When the rhombohedral AsAuGaP(11-20) surface in R3m, no. 160 (3.9 Å film) is calculated with GGA-PBE, the DOS near EF (about ±0.2 eV) is 0.420 states/eV per atom. When the (001) surface of TiGeSi in P2/c (4.3 Å film) is calculated with r²SCAN, the DOS near EF (about ±0.2 eV) is 0.698 states/eV per atom. We ran LDA on the tetragonal C3Nb2Ta(001) surface in I4/mmm, no. 139 (13.4 Å film) and found that its DOS near EF (about ±0.2 eV) is 0.327 states/eV per atom. We ran GGA-PBEsol on the (10-10) surface of hexagonal silicon carbide (SiC) in P63/mmc, no. 194 (9.9 Å film) and found that its DOS near EF (about ±0.2 eV) is 0.409 states/eV per atom. When a slab model of the (110) surface of AgSe (about 10 Å thick, with Br for the outermost Se) is calculated with optB88-vdW, the DOS near EF (about ±0.2 eV) is 0.772 states/eV per atom. We ran LDA on the rhombohedral CHf2N(10-10) surface in R-3m, no. 166 (5.5 Å film) and found that its DOS near EF (about ±0.2 eV) is 0.532 states/eV per atom. When a sheet of ZrTiSe4 in P2/m (2 layers) is calculated with PBE+D2 (remark: doubtful), the DOS near EF (about ±0.2 eV) is 0.165 states/eV per atom. When the L10-ordered GaMn(110) surface (11.3 Å film) is calculated with GGA-PBEsol, the DOS near EF (about ±0.2 eV) is 0.655 states/eV per atom, the DOS spin polarization near EF is 0.42 % and the largest local magnetic moment (spin contribution) is 2.913 μB.